Calculated properties

We ran DFT (PBEsol) on PdNiGeSi (Pm) (-1% uniaxial strain along [100]) and found that its volume is 13.8 Å³/atom.

We ran DFT (PBEsol) on Hf₂CN (P4/mmm) (-2.4% biaxial strain in (001), no Poisson relaxation) and found that its density of states within about 0.2 eV of the Fermi level is 0.211 states/eV per atom, its mean Fermi velocity is 9.196 10⁵ m/s, its energy relative to the unstrained cell is 33.01 meV/atom and its mean in-plane stress, positive in tension is -19.90 GPa.